First-principles data

We ran r2SCAN on MoN4Sr2Zn [#59] and found that its mean Bader effective charge Q_B of Sr is 1.51 e, its mean Bader effective charge Q_B of Zn is 1.07 e, its mean Bader effective charge Q_B of Mo is 2.11 e and its mean Bader effective charge Q_B of N is -1.55 e.

We ran r2SCAN on Y3Mg3RhPt2 [P-62m] and found that its mean Bader effective charge Q_B of Y is 1.65 e, its mean Bader effective charge Q_B of Mg is 1.41 e, its mean Bader effective charge Q_B of Rh is -3.54 e and its mean Bader effective charge Q_B of Pt is -2.82 e.

We ran r2SCAN+rVV10 on C12H24Br2FeN24O6 [#2] and found that its mean Bader effective charge Q_B of Fe is 1.39 e, its mean Bader effective charge Q_B of C is 1.07 e, its mean Bader effective charge Q_B of O is -1.25 e, its mean Bader effective charge Q_B of N is -0.63 e, its mean Bader effective charge Q_B of H is 0.41 e and its mean Bader effective charge Q_B of Br is -0.73 e.

When Ni7P2Sn [#139] is calculated with r2SCAN, the mean Bader effective charge Q_B of Ni is 0.04 e, the mean Bader effective charge Q_B of Sn is 0.51 e and the mean Bader effective charge Q_B of P is -0.38 e.

When Mn2Se4Zn [#227] is calculated with r2SCAN, the mean Bader effective charge Q_B of Zn is 0.82 e, the mean Bader effective charge Q_B of Mn is 1.21 e and the mean Bader effective charge Q_B of Se is -0.81 e.

We ran r2SCAN on beta-nickel monoaluminide and found that its mean Bader effective charge Q_B of Ni is -1.88 e and its mean Bader effective charge Q_B of Al is 1.88 e.

When AgKS2Zn [#67] is calculated with r2SCAN+rVV10, the mean Bader effective charge Q_B of K is 0.85 e, the mean Bader effective charge Q_B of Ag is 0.26 e, the mean Bader effective charge Q_B of Zn is 0.91 e and the mean Bader effective charge Q_B of S is -1.01 e.

When Ca3Rh2Si2 [#57] is calculated with r2SCAN, the mean Bader effective charge Q_B of Ca is 1.34 e, the mean Bader effective charge Q_B of Rh is -1.39 e and the mean Bader effective charge Q_B of Si is -0.63 e.

When YScNi [C2/m] is calculated with r2SCAN, the mean Bader effective charge Q_B of Y is 1.18 e, the mean Bader effective charge Q_B of Sc is 0.86 e and the mean Bader effective charge Q_B of Ni is -2.04 e.

When Fe8Sn [I4/mmm] is calculated with r2SCAN, the mean Bader effective charge Q_B of Fe is 0.01 e and the mean Bader effective charge Q_B of Sn is -0.11 e.

When K2O6PbRh2 [#12] is calculated with r2SCAN, the mean Bader effective charge Q_B of K is 0.85 e, the mean Bader effective charge Q_B of Pb is 1.88 e, the mean Bader effective charge Q_B of Rh is 1.35 e and the mean Bader effective charge Q_B of O is -1.05 e.

We ran r2SCAN+rVV10 on C9H14Cl4 [#2] and found that its mean Bader effective charge Q_B of C is 0.07 e, its mean Bader effective charge Q_B of H is 0.02 e and its mean Bader effective charge Q_B of Cl is -0.23 e.

We ran r2SCAN on ordered YIn0.8Ga0.2 [#123] and found that its mean Bader effective charge Q_B of Y is 1.40 e, its mean Bader effective charge Q_B of In is -1.38 e and its mean Bader effective charge Q_B of Ga is -1.50 e.

When Am5O12Ta2 [#12] is calculated with r2SCAN, the mean Bader effective charge Q_B of Am is 2.01 e, the mean Bader effective charge Q_B of Ta is 2.93 e and the mean Bader effective charge Q_B of O is -1.33 e.

We ran r2SCAN on Ta12W [#166] and found that its mean Bader effective charge Q_B of Ta is 0.11 e and its mean Bader effective charge Q_B of W is -1.31 e.

When Ge2Sr3Zn3 [#63] is calculated with r2SCAN, the mean Bader effective charge Q_B of Sr is 1.36 e, the mean Bader effective charge Q_B of Zn is -0.48 e and the mean Bader effective charge Q_B of Ge is -1.32 e.

When As2La6Se3Sn [#12] is calculated with r2SCAN+rVV10, the mean Bader effective charge Q_B of La is 1.60 e, the mean Bader effective charge Q_B of Sn is -1.74 e, the mean Bader effective charge Q_B of As is -1.77 e and the mean Bader effective charge Q_B of Se is -1.43 e.

We ran r2SCAN+U on Gd2O7W2 [#88] and found that its mean Bader effective charge Q_B of Gd is 2.19 e, its mean Bader effective charge Q_B of W is 2.50 e and its mean Bader effective charge Q_B of O is -1.34 e.

When As2NaSn2 [#166] is calculated with r2SCAN+rVV10, the mean Bader effective charge Q_B of Na is 0.84 e, the mean Bader effective charge Q_B of Sn is 0.55 e and the mean Bader effective charge Q_B of As is -0.97 e.

When FeO6RuTi [#163] is calculated with r2SCAN+U, the mean Bader effective charge Q_B of Fe is 2.00 e, the mean Bader effective charge Q_B of Ti is 2.37 e, the mean Bader effective charge Q_B of Ru is 2.11 e and the mean Bader effective charge Q_B of O is -1.08 e.

We ran r2SCAN+rVV10 on C18H12 [P21/c] and found that its mean Bader effective charge Q_B of C is -0.04 e and its mean Bader effective charge Q_B of H is 0.06 e.

We ran r2SCAN on FeS2Sc6 [#189] and found that its mean Bader effective charge Q_B of Sc is 1.16 e, its mean Bader effective charge Q_B of Fe is -3.39 e and its mean Bader effective charge Q_B of S is -1.78 e.

When C15H17NO [P21] is calculated with r2SCAN+rVV10, the mean Bader effective charge Q_B of C is 0.12 e, the mean Bader effective charge Q_B of H is 0.04 e, the mean Bader effective charge Q_B of O is -1.25 e and the mean Bader effective charge Q_B of N is -1.22 e.

We ran r2SCAN+rVV10 on C10H10N4NiS4 [#15] and found that its mean Bader effective charge Q_B of Ni is 0.55 e, its mean Bader effective charge Q_B of C is 0.37 e, its mean Bader effective charge Q_B of N is -1.27 e, its mean Bader effective charge Q_B of H is 0.09 e and its mean Bader effective charge Q_B of S is -0.02 e.